{"compound": "HgNiSe2", "space_group": "P3, no. 143", "system": "no spin", "method": "r²SCAN+rVV10", "heat of formation [eV/atom]": -0.3}
{"compound": "Mg2InRuO6", "space_group": "R3", "method": "DFT-r2SCAN", "heat of formation [eV/atom]": -2.0}
{"compound": "Gd3RuO6", "space_group": "Ia-3", "method": "DFT-r2SCAN", "heat of formation [eV/atom]": -2.9}
{"compound": "Al2SnO5", "space_group": "P-3m1, no. 164", "method": "r²SCAN+rVV10", "heat of formation [eV/atom]": -2.5}
{"compound": "PaVN3", "space_group": "Pnma, no. 62", "method": "DFT-r2SCAN", "heat of formation [eV/atom]": -1.5}
{"compound": "Li9Al13Cr6O30", "space_group": "P2/m, no. 10", "method": "r²SCAN+U", "heat of formation [eV/atom]": -2.8}
{"compound": "Co4Sn5", "space_group": "Cmcm, no. 63", "method": "DFT-r2SCAN", "heat of formation [eV/atom]": 0.1}
{"compound": "Mo3O8", "space_group": "P21/c", "method": "r²SCAN+U", "heat of formation [eV/atom]": -1.9}
{"compound": "RbNdTa2O6", "space_group": "Pmma", "method": "r²SCAN+rVV10", "heat of formation [eV/atom]": -3.0}
{"compound": "Sc3InSe4", "space_group": "C2/m, no. 12", "method": "r²SCAN+rVV10", "heat of formation [eV/atom]": -1.6}
{"compound": "Y2SnBi", "space_group": "R-3m, no. 166", "method": "DFT-r2SCAN", "heat of formation [eV/atom]": -0.9}
{"compound": "Ti6Cr6Ge3SiSb2", "space_group": "P-6, no. 174", "method": "DFT-PBEsol", "heat of formation [eV/atom]": -0.4}
{"compound": "Ti4Ru3Cu3", "space_group": "P4/mmm", "method": "DFT-r2SCAN", "heat of formation [eV/atom]": -0.5}
{"compound": "ZnNi2O4", "space_group": "I41/amd, no. 141", "method": "r²SCAN+U", "heat of formation [eV/atom]": -1.2}
{"compound": "BiSc2Se5", "space_group": "C2/m", "method": "r²SCAN+rVV10", "heat of formation [eV/atom]": -1.3}
{"compound": "Fe6In7GaO21", "space_group": "P21/m, no. 11", "method": "r²SCAN+U", "heat of formation [eV/atom]": -1.8}
{"compound": "GdV", "space_group": "Pm-3m, no. 221", "method": "DFT-r2SCAN", "heat of formation [eV/atom]": 0.2}
{"compound": "Fe2HfSe4", "space_group": "P4122, no. 91", "method": "r²SCAN+rVV10", "heat of formation [eV/atom]": -0.8}
{"compound": "Ti4MnIn2Al", "space_group": "P4/mmm, no. 123", "method": "DFT-r2SCAN", "heat of formation [eV/atom]": -0.3}
{"compound": "Cu2Sn3SiN4", "space_group": "P21, no. 4", "method": "r²SCAN+rVV10", "heat of formation [eV/atom]": -0.2}
{"compound": "Mg5Si", "space_group": "P4/nmm, no. 129", "method": "DFT-r2SCAN", "heat of formation [eV/atom]": -0.1}
{"compound": "Bi2Mg9Te6", "space_group": "P-4m2, no. 115", "method": "r²SCAN+rVV10", "heat of formation [eV/atom]": -0.8}
{"compound": "Ta2Ni3Si Laves phase", "method": "DFT-r2SCAN", "heat of formation [eV/atom]": -0.5}
{"compound": "tetragonal Heusler Rh2CoSb", "method": "DFT-r2SCAN", "heat of formation [eV/atom]": -0.2}
{"compound": "MoMn3AlAs4", "space_group": "Cm, no. 8", "method": "r²SCAN+rVV10", "heat of formation [eV/atom]": -0.4}
{"compound": "tetragonal Fe2As", "space_group": "P4/nmm", "method": "OFR2", "heat of formation [eV/atom]": 0.0}
{"compound": "RuSb", "space_group": "P63/mmc, no. 194", "method": "r²SCAN+rVV10", "heat of formation [eV/atom]": -0.1}
{"compound": "Ba3Sr2LaTi6H6O12", "space_group": "P-6m2, no. 187", "method": "DFT-r2SCAN", "heat of formation [eV/atom]": -2.5}
{"compound": "D022 Pd3Tl", "method": "DFT-r2SCAN", "heat of formation [eV/atom]": -0.2}
{"compound": "Mn5Be3Si7", "space_group": "Fmm2", "method": "DFT-r2SCAN", "heat of formation [eV/atom]": -0.2}
{"compound": "Nb8Fe15Ru", "space_group": "R-3m", "method": "DFT-r2SCAN", "heat of formation [eV/atom]": 0.0}
{"compound": "Cs2NiF6", "space_group": "Fm-3m", "method": "r²SCAN+U", "heat of formation [eV/atom]": -2.4}